Calculated properties

r²SCAN+rVV10 predicts that an interstitial O atom in Al$_4$Sb$_3$As (space group P$\bar{4}$3m) (chemically ordered alloy) has a Bader charge of the O atom (defect charge +1) of -1.62 e, a Bader charge of the O atom (defect charge 0) of -1.62 e, a Bader charge of the O atom (defect charge -1) of -1.78 e and a Bader charge of the O atom (defect charge -2) of -1.78 e.